Calculated properties

the Y3Cu4Zn2(1 1 0) surface (#12) (3.9 Å thick) was studied in HSE06, where its work function equals 2.90 eV. The (110) surface of MnAlSi (I4mm) (8.5 Å film) was studied in optPBE-vdW, where its work function equals 4.54 eV. the MoRu6Al5(0 0 1) surface (#71) (6.3 Å thick) was studied in r²SCAN+D3(BJ), where its work function equals 4.71 eV. Within LDA, the Mg4Au3Ga(1 1 0) surface (#123) (4.6 Å thick) is found to have a work function of 4.27 eV. Within HSE06, the CaTi2Ga4(1 0 0) surface (#139) (10.2 Å thick) is found to have a work function of 4.43 eV. the La2AsTe(1 1 0) surface (#123) (12.5 Å thick) was studied in PBEsol, where its work function equals 3.03 eV. A (0001)-oriented slab of Cr3N2 (t ≈ 7 Å, outermost N atoms replaced with P) was studied in PBEsol, where its work function equals 5.43 eV. the CrRh2(0 0 1) surface (#141) (5.6 Å thick) was studied in r²SCAN (remark: doubtful), where its work function equals 4.57 eV. Within MGGAC, the NbRhAu(1 1 0) surface (#107) (11.9 Å thick) is found to have a work function of 4.90 eV. A sheet of HfNbSnS6 (P312) (2 layers) was studied in LDA, where its work function equals 6.25 eV. Within HISS, the (11-20) surface of BaAgZn2 (R3m) (11.2 Å film) is found to have a work function of 3.01 eV. the HfPd6Zn5(0 1 0) surface (#65) (12.0 Å thick) was studied in HSE12, where its work function equals 4.23 eV. Within r²SCAN+rVV10, the Sc5Pd4Zn(1 1 0) surface (#123) (9.2 Å thick) is found to have a work function of 3.70 eV. Within r²SCAN, the Nb5V(0 1 0) surface (#12) (13.6 Å thick) is found to have a work function of 4.61 eV. the CrIr5(0 1 0) surface (#65) (5.7 Å thick) was studied in r²SCAN (remark: doubtful), where its work function equals 5.23 eV. the Ag2CuAl(1 1 0) surface (#99) (4.3 Å thick) was studied in r²SCAN, where its work function equals 4.46 eV. The (001) surface of YGe (I41/amd) (10.6 Å film) was studied in HSE06, where its work function equals 2.53 eV. Within r²SCAN, a (001) film of ScZrBi (about 8 Å thick (on the ordered crystal's own axes), with Hf for the outermost Sc) is found to have a work function of 3.52 eV. Within r²SCAN+rVV10, the (110) surface of CrRu5Al4 (P4/mmm) (4.2 Å film) (remark: doubtful) is found to have a work function of 4.65 eV. Within v2-sregTM, the Ru2GeSn(1 1 0) surface (#123) (4.4 Å thick) is found to have a work function of 4.69 eV. the Ti4MoIr3(1 0 0) surface (#139) (10.9 Å thick) was studied in HSE06, where its work function equals 4.67 eV. the Hf3RhAu2Al3(10-10) surface (#189) (5.8 Å thick) was studied in r²SCAN, where its work function equals 3.58 eV. the La8Al2Ge(1 0 0) surface (#12) (8.8 Å thick) was studied in rev-vdW-DF2, where its work function equals 2.99 eV. Within HSEsol, the MgScNi(1 1 0) surface (#123) (4.5 Å thick) is found to have a work function of 3.56 eV. Within r²SCAN+rVV10, the V5Mo3(1 1 0) surface (#123) (6.4 Å thick) is found to have a work function of 4.89 eV. Within HSE06, the Y5SiSe5(1 0 0) surface (#12) (6.1 Å thick) is found to have a work function of 3.49 eV. the Pt4AgZn5(1 1 0) surface (#123) (8.0 Å thick) was studied in LDA, where its work function equals 4.58 eV. Within r²SCAN+D3(BJ)+SOC, the (11-20) surface of YPt2Al (R-3m) (8.7 Å film) is found to have a work function of 4.30 eV. the ε-Ti2N(0 0 1) surface (#136) (4.5 Å thick) was studied in BLYP, where its work function equals 2.59 eV. The (100) surface of Sr3As2 (Immm) (11.4 Å film) was studied in r²SCAN, where its work function equals 3.10 eV. Within PBEsol, the CeIr2Ge2(1 0 0) surface (#129) (8.4 Å thick) is found to have a work function of 4.30 eV. the Pt2PdSn6(10-10) surface (#164) (7.9 Å thick) was studied in PBEsol, where its work function equals 4.43 eV.